[DFT (r2SCAN)] ScTcRuSb (F-43m): magnetic moment = 0.00 μ_B/atom
[DFT (PBEsol)] LuPdAl2 (Cmcm): magnetic moment = 0.00 μ_B/atom
[DFT (r2SCAN)] Ca5Pt2As (I4/mcm): magnetic moment = 0.00 μ_B/atom
[r²SCAN+rVV10] Ba2CuO2Cl (R-3m): magnetic moment = 0.00 μ_B/atom